Simulation summary

ZrSc2BaS4 in C2/m, No. 12, (001) biaxial strain, ε = -0.75% by MACE-MPA-0 (machine-learned potential) → total energy per atom referenced to zero strain 0.970 meV/atom, direction-averaged in-plane stress σ_ip (positive for tension) -0.936 GPa
Mo3WN4 in C2/m, No. 12, (001) biaxial strain, ε = +0.75% by PBE → density of states within about 0.2 eV of the Fermi energy 0.476 states/eV per atom, total energy per atom referenced to zero strain 2.622 meV/atom, direction-averaged in-plane stress σ_ip (positive for tension) 5.478 GPa